Computed values

crystal	case	theory	remark	result
a-Si₃N₄ surface model with 4.3 NH₂ sites and 4.3 NH sites per nm²	etch step (*N)SiF3 + HF(g) → *NH + SiF4(g) (HF breaking the last Si-N back bond, with a neighbouring group of the surface as the proton's relay; once the site has reacted with 2 HF), at the Si that starts bonded to F at 1.58, F at 1.58, F at 1.58 and N at 1.67 Å, whose 1.67 Å bond breaks, 1.16 nm² cell	r²SCAN+rVV10	not checked against measurements; one patch of a glass that a learned potential made; one site of one small amorphous model; the surface is metastable, as it has a lower form	E_ads = E(surface + reactant) − E(surface) − E(reactant) -0.81 eV; ΔEr for the most favorable site identified (isolated reactants → isolated products) -0.14 eV
amorphous SiO2 with 4.1 F per nm²	etch step (*O)2SiF2 + CHF3(g) → (*O)SiF3 + *OCHF2 (CHF3 breaking the Si-O back bond; once the site has reacted with 1 HF), at the Si that starts bonded to F at 1.56, F at 1.57, O at 1.60 and O at 1.60 Å, whose 1.60 Å bond breaks, 1.45 nm² cell	RPBE//r²SCAN+rVV10	not checked against measurements; one patch of a glass that a learned potential made; one site of one small amorphous model; the surface is metastable, as it has a lower form	E_ads = E(surface + reactant) − E(surface) − E(reactant) 0.23 eV; reaction energy ΔEr (product relative to isolated reactants) 0.24 eV; product energy relative to the separated reactants at the best site found 0.31 eV
hydrogen-passivated (2×1) reconstruction of the germanium (001) surface, outside the reaction site	reaction SiF4(g) → SiF3* + F* (dissociative adsorption) at the two atoms of one dimer (bare Ge and bare Ge), 2.56 nm² cell	RPBE//r²SCAN+rVV10	not checked against measurements	adsorption energy before reaction, E(adsorbed) − E(separated) 0.24 eV; ΔE_rxn from the separated reactants to the product -0.09 eV
Si(100)-(2×1), with one H on each dimer atom	etch step H2O2(g) → H2O (near the surface, with no covalent bond to it) + O (on the site's neighbour Si and the site's own Si), with the surface's Si-Si (the named bond) parted (the first reaction of H2O2 near the Si-Si back bond of (*Si)2(*SiH)Si(OH)), 1.18 nm² cell	rev-vdW-DF2//r²SCAN+rVV10	not checked against measurements	E_ads = E(surface + reactant) − E(surface) − E(reactant) -0.48 eV; reaction energy ΔEr (product relative to isolated reactants) -5.03 eV
clean GaSb(110) surface	etch step *Ga + *SbH2 + HCl(g) → *Ga-Cl + SbH3(g) (HCl turning SbH2 into SbH3; once the site has reacted with 2 HCl), 1.58 nm² cell	HSE06-D3(BJ)//r²SCAN+rVV10	not checked against measurements	E_ads = E(surface + reactant) − E(surface) − E(reactant) -0.48 eV; net energy change from isolated reactants to isolated products 1.27 eV; ΔEr for the most favorable site identified (isolated reactants → isolated products) 0.16 eV; ΔE (separated reactants → adsorbed products) 0.14 eV